With harmonic transition-state theory on rev-vdW-DF2, we obtain for the dissociation of cyclo[CH2CH2CH2CHCHCH]* into chd* and H* on the Mo(110) surface (chd: 1,3-cyclohexadiene) (remark: this method missed its lab check on barriers) a log10 of the forward rate constant in s⁻¹ (200 °C) of 10.8, a log10 of the forward rate constant in s⁻¹ (300 °C) of 11.2, a log10 of the forward rate constant in s⁻¹ (400 °C) of 11.5 and a log10 of the backward rate constant in s⁻¹ (300 °C, per site at unit coverages) of 5.9.
With harmonic transition-state theory on rev-vdW-DF2, we obtain for the reaction Ru(EtCp)* → Ru* + (EtCp)* on Ru(10-15) (remark: this method missed its lab check on barriers) a log10 of the forward rate constant in s⁻¹ (200 °C) of 2.5, a log10 of the forward rate constant in s⁻¹ (300 °C) of 4.4, a log10 of the forward rate constant in s⁻¹ (400 °C) of 5.7 and a log10 of the backward rate constant in s⁻¹ (300 °C, per site at unit coverages) of 7.3.